monoclinic hafnium oxide, Rh interstitial, charge 0, spin 1/2, about C1 symmetry, nucleus: O with 3 Hf at 2.07 to 2.15 Å and 1 Rh at 2.30 Å, 2.3 Å from the atom with the most spin
functional: DD-PBE0 on HSE06 geometries
remark: this charge is never the stable one
isotropic ¹⁷O hyperfine coupling a: -43.1 MHz
axial ¹⁷O hyperfine coupling b (A∥ = a + 2b): -11.4 MHz
quadrupole coupling eQVzz/h of ¹⁷O: -1.69 MHz
net spin on the atom (in its Voronoi cell): 0.070 electrons